DFT results

MgHg5Se4Te2 (P3m1), +2% biaxial strain in the (0001) plane | SG4 | lowest Γ-point phonon frequency excluding acoustic modes (imaginary reported as negative) 14.53 cm⁻¹
LaSc<sub>5</sub>O<sub>9</sub> (Cm), -2.4% uniaxial strain along [010] | PBEsol | lowest Γ-point phonon frequency excluding acoustic modes (imaginary reported as negative) 98.56 cm⁻¹ | mean high-frequency relative permittivity 5.071 | static refractive index n(0) averaged over directions 2.252
YCuS<sub>2</sub> (P2/m) | PBEsol | computed E<sub>gap</sub> 0.88 eV
ordered Hg<sub>0.5</sub>Zn<sub>0.5</sub>S (Pna2<sub>1</sub>) | HSE06 | mean atomic volume 22.7 Å³ per atom